Ge5Si7 (space group #156), neutral missing Si atom (site 4 of 7), 48-atom cell by PW91 (remark: doubtful) → total spin magnetic moment of the cell 0.223 Bohr magnetons, highest spin moment of any atom 0.015 Bohr magnetons
CaCuF4 (space group I4/mcm), neutral Cu vacancy, 24-atom cell by DFT (PBE) (remark: doubtful: the moment doesn't fit the electron count, so bands are partly filled on this k-mesh) → total spin magnetic moment of the cell 2.694 Bohr magnetons, highest spin moment of any atom 0.951 Bohr magnetons
NbTaO5 (space group #6), neutral H at an interstitial site, 28-atom cell by DFT (PBE) → total spin magnetic moment of the cell 1 Bohr magnetons
Al2ZnO4 (space group #141), Al-site Hg, 1 in 8 by DFT (PBEsol) (remark: doubtful) → total spin magnetic moment of the cell 0.498 Bohr magnetons, highest spin moment of any atom 0.092 Bohr magnetons
KO (space group #189), O-site Cl (site 1 of 2), 1 in 18 by TPSS → total spin magnetic moment of the cell 1 Bohr magnetons, highest spin moment of any atom 0.256 Bohr magnetons
ordered Ge1.5Si1.5N4 (space group #174), N-site C (next to 3 Si), 1 in 16 by DFT (PBEsol) → total spin magnetic moment of the cell 1 Bohr magnetons, highest spin moment of any atom 0.228 Bohr magnetons
Cd2SeSO8 (space group #6), Cd-site Ag (site 2 of 2), 1 in 4 by DFT (PBE) (remark: doubtful) → total spin magnetic moment of the cell 0.333 Bohr magnetons, highest spin moment of any atom 0.147 Bohr magnetons
Tl3AsSe3 (space group #160), Tl-site Ti, 1 in 12 by DFT (r2SCAN) → total spin magnetic moment of the cell 1 Bohr magnetons, highest spin moment of any atom 0.630 Bohr magnetons
SnHfSe4 (space group #164), Sn-site Sb, 1 in 4 by PBE+D3(BJ) (remark: doubtful: the moment doesn't fit the electron count, so bands are partly filled on this k-mesh) → total spin magnetic moment of the cell 0.698 Bohr magnetons, highest spin moment of any atom 0.076 Bohr magnetons
InRb3S3 (space group #12), neutral missing In atom, 28-atom cell by DFT (PBEsol) → total spin magnetic moment of the cell 0.999 Bohr magnetons, highest spin moment of any atom 0.238 Bohr magnetons
LiSnCl3 (space group R3c), neutral Li-on-Sn antisite, 30-atom cell by DFT (PBEsol) (remark: doubtful) → total spin magnetic moment of the cell 1 Bohr magnetons, highest spin moment of any atom 0.385 Bohr magnetons
2H-SiC, C-site P, 1 in 24 by SCAN (remark: doubtful) → total spin magnetic moment of the cell 0.407 Bohr magnetons, highest spin moment of any atom 0.006 Bohr magnetons
SrHfCu10 (space group P6/mmm), neutral Cu vacancy (site 3 of 3), 36-atom cell by DFT (r2SCAN) (remark: doubtful) → total spin magnetic moment of the cell 0.003 Bohr magnetons, highest spin moment of any atom 0.000 Bohr magnetons
SnSi7C6Ge2 (space group #6), Si-site Fe (site 6 of 7), 14.3% Fe by DFT (PBEsol) (remark: doubtful: the cells may differ in a second way, such as a distortion that only some of them made, so their differences needn't come from the stated change) → total spin magnetic moment of the cell 1.998 Bohr magnetons, highest spin moment of any atom 1.639 Bohr magnetons
Rh2S3 (space group #167), Rh-site Mn, 1 in 12 by DFT (PBE) → total spin magnetic moment of the cell 2 Bohr magnetons, highest spin moment of any atom 2.210 Bohr magnetons
KO3Cl phase II (space group #160), neutral missing Cl atom, 45-atom cell by r²SCAN+D3(BJ) → total spin magnetic moment of the cell 1 Bohr magnetons, highest spin moment of any atom 0.299 Bohr magnetons
Ge5Si (space group #164), Ge-site In (site 3 of 5), 10% In by hybrid DFT (HSE06) (remark: doubtful) → total spin magnetic moment of the cell 0.000 Bohr magnetons, highest spin moment of any atom 0.000 Bohr magnetons
Si2N2O (space group #36), Si-site Ga, 1 in 12 by PBE+D3 (remark: doubtful: the moment doesn't fit the electron count, so bands are partly filled on this k-mesh) → total spin magnetic moment of the cell 0.823 Bohr magnetons, highest spin moment of any atom 0.180 Bohr magnetons
MgZn3O4 (space group Pmm2), P substituting for O (next to 1 Mg and 3 Zn), 1 in 16 by r²SCAN+D4 → total spin magnetic moment of the cell 1 Bohr magnetons, highest spin moment of any atom 0.318 Bohr magnetons
Ruddlesden-Popper MnSr2O4, neutral missing Sr atom, 28-atom cell by DFT (r2SCAN) → total spin magnetic moment of the cell 0.004 Bohr magnetons, highest spin moment of any atom 2.671 Bohr magnetons
InGaAlP3 (space group P3m1), Si substituting for P (next to 1 Ga and 3 In), 1 in 12 by DFT (PBEsol) (remark: doubtful: the moment doesn't fit the electron count, so bands are partly filled on this k-mesh) → total spin magnetic moment of the cell 0.507 Bohr magnetons, highest spin moment of any atom 0.075 Bohr magnetons
elpasolite VKRb2F6, F-site O, 8.33% O by RPBE → total spin magnetic moment of the cell 3 Bohr magnetons, highest spin moment of any atom 1.295 Bohr magnetons
ordered AlP0.6As0.4 (space group #160), As-site Sn (site 1 of 2), 1 in 6 by DFT (PBEsol) (remark: doubtful: it relaxed to a cell whose proportions differ from the given one's by over 8%) → total spin magnetic moment of the cell 0.556 Bohr magnetons, highest spin moment of any atom 0.117 Bohr magnetons
MnCsSb (space group #129), Sb-site Bi, 1 in 8 by DFT (PBEsol) → total spin magnetic moment of the cell 0.000 Bohr magnetons, highest spin moment of any atom 3.798 Bohr magnetons